First-principles data

Calculations on AlZr<sub>3</sub>N<sub>2</sub> [No. 194] with r²SCAN+rVV10 yield a net moment of 0.0 μB/atom.
With DFT (PBEsol), we obtain for ScZr2Sb [P42/mmc] a net moment of 0.0 μB/atom.
Calculations on kappa-sodium disilicate with DFT (r2SCAN) yield a net moment of 0.0 μB/atom.
With DFT (r2SCAN), we obtain for V15SbP64 [C2] a net moment of 0.0 μB/atom.
With r²SCAN+rVV10, we obtain for Mg<sub>2</sub>NiZn<sub>3</sub> [No. 166] a net moment of 0.0 μB/atom.
Calculations on Ag<sub>2</sub>CuSbSe<sub>4</sub> [No. 82] with r²SCAN+rVV10 yield a net moment of 0.0 μB/atom.
Calculations on CrMn<sub>8</sub>Ni<sub>9</sub>Al<sub>18</sub> [No. 12] with DFT (r2SCAN) yield a net moment of 0.7 μB/atom.
Calculations on In<sub>2</sub>SnO<sub>5</sub> [No. 36] with hybrid DFT (HSE06) yield a net moment of 0.0 μB/atom.
Calculations on CaIrGe<sub>2</sub> [No. 71] with DFT (r2SCAN) yield a net moment of 0.0 μB/atom.
Calculations on PbSbO<sub>2</sub>I [No. 107] with HSE06+D3 yield a net moment of 0.0 μB/atom.
With r²SCAN+rVV10, we obtain for Ag8Sn3WTe4S8 [Cm] a net moment of 0.0 μB/atom.
With r²SCAN+rVV10, we obtain for Hg4ZnTeSe4 [I-4m2] a net moment of 0.0 μB/atom.
With DFT (r2SCAN), we obtain for CaLaMgTaO<sub>6</sub> [No. 7] a net moment of 0.0 μB/atom.
Calculations on AgHgO<sub>2</sub> [No. 2] with DFT (r2SCAN) yield a net moment of 0.0 μB/atom.
With r²SCAN+rVV10, we obtain for RaTaO<sub>2</sub>N [No. 123] a net moment of 0.0 μB/atom.
With DFT (r2SCAN), we obtain for Cs<sub>3</sub>AuSn<sub>4</sub> [No. 59] a net moment of 0.0 μB/atom.
Calculations on Ti<sub>5</sub>VCo<sub>4</sub> [No. 123] with DFT (r2SCAN) yield a net moment of 0.1 μB/atom.
Calculations on Ag<sub>2</sub>CdGeTe<sub>3</sub>Se [No. 8] with DFT (r2SCAN) yield a net moment of 0.0 μB/atom.
Calculations on Sr11GeV24O72 [Pm] with DFT (r2SCAN) yield a net moment of 0.0 μB/atom.
With r²SCAN+rVV10, we obtain for CsLiZnTe2 [I-4m2] a net moment of 0.0 μB/atom.
With r²SCAN+rVV10, we obtain for MgCdZn<sub>2</sub>Te<sub>4</sub> [No. 82] a net moment of 0.0 μB/atom.
Calculations on MnCoAl [I4mm] with DFT (r2SCAN) yield a net moment of 1.7 μB/atom.
With DFT (r2SCAN), we obtain for SrCuGe<sub>3</sub> [No. 107] a net moment of 0.0 μB/atom.
Calculations on Sc<sub>8</sub>PtAu<sub>2</sub> [No. 12] with DFT (r2SCAN) (remark: the magnetic order is undecided) yield a net moment of 0.0 μB/atom.